gaseous PtH2⁻, doublet, anion of: platinum dihydride; ωB97X-D3(BJ); Pt-H distance (center to ligand): 1.621 Å; H-Pt-H angle: 133 degrees
metathesis reaction PtCl2(CO)2 + SiH2Cl2 → PtHCl(CO)2 + SiHCl3 in the gas phase; ωB97X-D3(BJ); Pt-H distance (new bond in the first product): 1.58 Å; Pt-H Mayer bond order (new bond in the first product): 0.85; Hirshfeld charge on the Pt in the first product: 0.22 e; Si-Cl distance (new bond in the second product): 2.03 Å; Si-Cl Mayer bond order (new bond in the second product): 1.22; Hirshfeld charge on the Si in the second product: 0.35 e